With PBEsol, we obtain for Ni2CoCr (P4/mmm) (remark: doubtful) a single-crystal elastic constant C13 of 178.7 GPa, a single-crystal elastic constant C33 of 362.5 GPa, a single-crystal elastic constant C44 of 181.6 GPa, a max. atomic spin moment ms of 1.754 Bohr magnetons, a VRH Poisson's ratio of 0.259 and an isotropic aggregate VP of 6.705 km/s.
With PBEsol, we obtain for Zr2InAl (P4/mmm) a single-crystal elastic constant C13 of 73.18 GPa, a single-crystal elastic constant C33 of 170.7 GPa, a single-crystal elastic constant C44 of 83.86 GPa, a VRH Poisson's ratio of 0.281, an isotropic aggregate VP of 5.164 km/s and an isotropic aggregate VS of 2.850 km/s.